Calculated properties

Q: What does r²SCAN0 give for In2AlBAs4 [Amm2] (+0.75% biaxial strain in the (001) plane)?
A: The volume is 22.8 Å³/atom.